Calculated properties

compound	case	functional	remark	result
loss of one I atom from adsorbed SiClI to the surface, forming SiCl* and I*, on Si-terminated Mo5Si3(110)	-	rev-vdW-DF2	not checked against measurements	reaction energy (each species adsorbed separately) -0.63 eV
h-boron nitride	point defect B(N), at the measured lattice, charge -1, spin 1/2, about C3v symmetry, nucleus: N with 3 B at 1.44 to 1.45 Å, 4.08 Å from the atom with the most spin, mean of 3 alike	HSE06	-	isotropic ¹⁴N hyperfine coupling a 0.40 MHz; axial ¹⁴N hyperfine coupling b (A∥ = a + 2b) 0.22 MHz; quadrupole coupling eQVzz/h of ¹⁴N -0.14 MHz; field-gradient asymmetry η 0.03; net spin on the atom (in its Voronoi cell) 0.004 electrons; net p spin on the atom (in its PAW sphere) 0.002 electrons